Calculated properties

With PBE0-D3(BJ)//ωB97X-D3(BJ), we obtain for the reactant-side complex (gas-phase protolysis, CuCl + CH$_3$OH → Cu(CH$_3$O) + HCl) (calculated as a singlet) (remark: not checked against measurements) a relative enthalpy at 298 K (vs. separated reactants) of -114.8 kJ/mol. With PBEsol on HSE06 geometries, we obtain for the Ti$_{\mathrm{Si}}$ defect in diamond cubic Si (charge -1, spin 1/2, about D2d symmetry, nucleus: Ti with 4 Si at 2.50 Å, part of the defect and with the most spin) (remark: not checked against measurements; sensitive to the k-mesh) a ⁴⁷Ti quadrupolar coupling constant of 8.19 MHz. Calculations on the reaction 1/2 Cl2(g) → Cl(surface) on rearranged form of bare C54-TiSi2(001), after adsorbing 3.8 Cl per nm² (1.57 nm^2 surface supercell) with rev-vdW-DF2//r2SCAN+rVV10 (remark: not checked against measurements; a rebuilt layer, which a real surface needn't reach) yield a ΔE$_r$ averaged over coverage from 0 to this value of -2.68 eV and a mean energy change of the reaction on going from 0.6 nm⁻² to this coverage of -2.69 eV. Calculations on wurtzite ZnO doped with 33.3% Mg on the cation sites ((0001)-oriented film at -3% biaxial strain, single Zn$_{32}$Mg$_{16}$O$_{48}$ special quasirandom structure, monodomain) with r2SCAN+rVV10 (remark: not checked against measurements) yield a piezoelectric stress coefficient e$_{33}$ of 1.04 C m⁻², a piezoelectric stress coefficient e$_{31}$ of -0.78 C m⁻², a piezoelectric stress coefficient e$_{15}$ of -0.64 C m⁻² and an e31,f of -1.24 C m⁻². Calculations on the intermediate in the aqueous oxidation of the Ge-Si bond of GeH(SiH3)F-SiH3 (a cluster model of SiGe) by peracetic acid (3 further explicit waters, etchant at 1 mol/L, multistep oxidation; at this point: with the bond whole) with ωB97M-V/SMD//B3LYP-D4 yield a WBI of the Ge–Si bond to the leaving group of 0.87, a q$_{IAO}$(central Ge) of 0.44 e and an IAO partial charge of the leaving silicon atom of 0.61 e. Calculations on PbZrO$_3$ in its defect-pyrochlore form (stress-free, space group Ima2) with r2SCAN+rVV10 (remark: not checked against measurements; the defect-pyrochlore cell's phonons weren't tested) yield an average bond length d$_{av}$ of Pb of 2.291 angstrom, an ECN of Pb of 3, an average bond length d$_{av}$ of Zr of 2.095 angstrom and an ECN of Zr of 5.8. Calculations on gaseous IrFCl2⁺ (doublet, cation of: dichlorofluoroiridium) with PBE0-D3(BJ)//ωB97X-D3(BJ) (remark: a ground state's spin is unsure) yield an electronic energy of the quartet relative to the doublet of -0.01 eV. Calculations on the gas-phase reaction NbCl4(SMe) → NbCl4 + SMe with ωB97M(2)//PBE0-D3(BJ) (remark: not checked against measurements) yield a bond dissociation enthalpy at 298 K of 208.4 kJ/mol. With rev-vdW-DF2//r2SCAN+rVV10, we obtain for tBuNH2 adsorbed on Si0.5Ge0.5(100)-(2×1), with one H on each dimer atom (adsorbed without dissociation, 0.82/nm²) (remark: not checked against measurements; one random arrangement of the alloy) a binding energy to the surface (negative if bound) of -0.33 eV. Calculations on a Cl atom (bonded to Ti; one of 2 alike) of intact adsorbed TiCl4 on Ir(111), with a quarter layer of O in fcc hollows (2×2) (coverage 0.98 per nm²) with RPBE ΔSCF on r2SCAN+rVV10 geometries (remark: not checked against measurements) yield a BE(Cl 2p3/2) + Φ(adsorbate-free surface) − BE(Cl 2p3/2, Cl bonded to Ti in TiCl$_4$ gas) of -2.80 eV. With GGA-PBEsol, we obtain for Pca2₁ Hf$_{0.5}$Zr$_{0.5}$O$_2$ with 6.25% Yb on cation sites, compensated by vacancies on 1.56% of O sites (zero stress, single Hf$_{15}$Zr$_{15}$Yb$_2$O$_{63}$ SQS, homogeneous polarization switching via Pbcm, O ions crossing the cation planes) (remark: not checked against measurements) a barrier height for polarization switching of 151.7 meV per formula unit, an E$_{reversed}$ − E$_{initial}$ (dopants fixed in place) of 3.0 meV per formula unit and a spontaneous polarization P$_s$ (half the switched charge along c) of 66.3 μC cm⁻². Calculations on oxygen vacancy in amorphous Ga–Zn–O (Ga:Zn = 1:5) (150-atom supercell, sample 7) with HSE06 (relaxed in HSE06) (remark: a learned potential made the glass; not checked against measurements; the RPA puts such levels lower in energy; corrected for the glass's own relaxation) yield a (+2/0) charge transition level below the conduction band minimum, between the most stable site of each charge state of -0.09 eV.